Calculations on a surface N atom (bonded to 2 Si, and to In of the adsorbate; 0.3 Å below the adsorbate-free surface's top heavy atom; one of 3 alike) beside reacted InMe3 (split into In (on N) and 3 × CH3 (on Si)) on bare β-Si3N4(0001) (coverage 0.67 per nm²) with HSE06 ΔSCF on r²SCAN+rVV10 geometries (remark: its lab check passed, but had no case like this; the surface is metastable, as it has a lower form; other products may be lower) yield a N 1s BE (vs. E_vac of the adsorbate-free surface, one-point calibration to experiment) of 402.25 eV and a XPS chemical shift of N 1s from the substrate component of -0.41 eV.
With HSE06 ΔSCF on r²SCAN+rVV10 geometries, we obtain for an N atom (in C4H13N2Zr; bonded to 2 C and Zr; one of 2 alike) of the adsorbed product of the step O-Zr(NMe2)3* → O-ZrH(NMe2)2* + MeN=CH2 (earlier: Zr(NMe2)4 binds at O-H and loses NMe2 as HNMe2) on α-cristobalite SiO2(101) surface with 4.9 single silanol groups per nm² (areal coverage of 0.61 per square nanometer) (remark: its lab check passed, but had no case like this; the product may have lower forms) a N 1s BE (vs. E_vac of the adsorbate-free surface, one-point calibration to experiment) of 403.04 eV.